PET-OMat-S (machine-learned potential) gives HfRuNiSi2 (I-4m2) (remark: without LO-TO splitting) a highest phonon wavenumber at q = 0 (without LO–TO splitting) of 515 cm^-1.

r2SCAN gives intermetallic AgCuPdSn (No. 216) a calculated bandgap of 0.00 eV.

HSEsol predicts that indium gallium zinc oxide (InGaZnO$_{4}$) (No. 160) has a calculated lowest direct bandgap of 2.687 eV. Measurements on InGaZnO4 (R-3m) find a band gap of 3.5 eV (single crystal).

HSE06@PBE gives W$_{3}$MoSe$_{4}$Te$_{4}$ (No. 6) a calculated lowest direct bandgap of 1.367 eV.